Compound; System; Method; Shortest Au-Au distance within the cluster [Å]; Shortest distance to a surface Ni atom [Å]; Net Bader charge on the cluster [e]; Net Hirshfeld spin moment on the cluster [μB]; Adhesion energy against the free cluster frozen in this shape (positive if bound) [eV]
Au_2 cluster on the clean NiAl(110) surface; lowest-energy 3D or upright configuration; r2SCAN+rVV10; 2.51; 2.54; -0.93; 0.0; 3.21